Computed values

Formula & System & Theory & Remark & Mean energy of the minority-spin Bi s level in the conduction band (above the valence band edge) [eV] & Bottom of the minority-spin Bi s level in the conduction band (above the valence band edge) [eV] & Top of the minority-spin Bi s level in the conduction band (above the valence band edge) [eV] & Filling of the minority-spin Bi s level in the conduction band [%] & Share on Bi of the minority-spin Bi s level in the conduction band [%] \\
\hline
Bi-doped SnO₂ (P42/mnm, 6.25% of Sn sites substituted, 1.7×10²¹ cm⁻³) & neutral dopants in a periodic supercell, undoped r2SCAN lattice parameters, without SOC & r2SCAN meta-GGA & not checked against measurements; its carriers are neither clearly free nor bound & 1.91 & 1.70 & 2.04 & 0.0 & 31 \\